DFT results

Within transition-state theory on rev-vdW-DF2//r2SCAN+rVV10, the reaction O-H* + Ru(tmm)(CO)3 → O-Ru(CO)3(tmm·H)* (Ru(tmm)(CO)3 = tricarbonyl(trimethylenemethane)ruthenium) at a full inhibitor layer of octylphosphonic acid (bound by OctPO3H2 + OH* → PC8H18O3* + H2O; 4.1 per nm²), less one molecule per cell, on amorphous SiO₂ with 4.1 OH per 100 Å² of surface (1.45 nm² surface unit cell, gas-phase pressure of 10 Pa) (remark: not checked against measurements; an unconfirmed saddle; one patch of a glass that a learned potential made; the product can fall back, so it assumes a further step that takes 1 s; the reference layer relaxed to a lower form; the slab has a lower form; with estimated vibrations) is found to have a log10 of the net rate per site in s⁻¹ at 150 °C, for this reaction in the absence of competing ones of -29.4, a log10 of the net rate per site in s⁻¹ at 250 °C, for this reaction in the absence of competing ones of -26.5 and a log10 of the net rate per site in s⁻¹ at 350 °C, for this reaction in the absence of competing ones of -24.6.
Within HSE06-D3(BJ)//r2SCAN+rVV10, the reaction MoCl5 → MoCl4* + Cl* on hydroxyl-covered (1̄11) face of monoclinic-phase HfO₂ with 2.3 singly coordinated and 2.3 bridging OH species per nm² (lateral cell area: 1.31 nm²) (remark: r2SCAN+rVV10 missed its lab check on barriers; a higher saddle may lie on the way; an unconfirmed saddle; includes a rearrangement of the surface; other bonds change too; the saddle covers only part of the step; the saddle may be that of another motion) is found to have an activation barrier from the adsorbed state of 0.26 eV.
The reaction [C7H17NO2Si]H* + Hf(NMe2)4 → [C7H17NO2Si]Hf(NMe2)3* + HNMe2 (Hf(NMe2)4 = tetrakis(dimethylamido)hafnium) at a full inhibitor layer of (3-aminopropyl)triethoxysilane (bound by APTES → SiC7H18NO2* + C2H5O*; 1.3 per nm²) on bare W(110) surface (lateral cell area: 1.48 nm²) was studied in optB88-vdW//r2SCAN+rVV10 (remark: not checked against measurements; the reference layer relaxed to a lower form), where its transition-state energy referenced to the reactants at infinite separation equals -0.06 eV, its final-state energy with products adsorbed, relative to reactants at infinite separation equals -0.69 eV and its net reaction energy with reactants and products at infinite separation equals 0.02 eV.
Within r2SCAN+rVV10, the reaction [C5H14NSi]* + Ru(EtCp)2 → EtCp* + [C5H14NSi]Ru(EtCp)* (Ru(EtCp)2 = bis(ethylcyclopentadienyl)ruthenium) at a full inhibitor layer of (dimethylamino)trimethylsilane (bound by SiMe3(NMe2) → SiC5H14N* + ½ H2; 2.2 per nm²) on bare Ru(101̄0) surface (lateral cell area: 0.92 nm²) (remark: not checked against measurements; from a constrained structure, not a true saddle; r2SCAN+rVV10's magnetism here may be an artefact) is found to have a transition-state energy referenced to the reactants at infinite separation of 3.71 eV.
The reaction F* + MoOCl4 → Cl* + MoOFCl3 on TiN(111), with a full layer of F in the places of the next N (0.93 nm² cell, gas at 10 Pa) was studied in transition-state theory on r2SCAN+rVV10 (remark: this method missed its lab check on sticking probabilities; a lower path may exist; a structure isn't fully relaxed; includes a rearrangement of the surface; its electronic state is in doubt; other bonds change too; the path was followed in a higher electronic state; the saddle may be that of another motion; with estimated vibrations), where its log10(A / s⁻¹) for the reaction from the adsorbed state at 250 °C equals 12.6 and its log k (base 10, k in s⁻¹) for the surface reaction from the adsorbed state at 250 °C equals 9.0.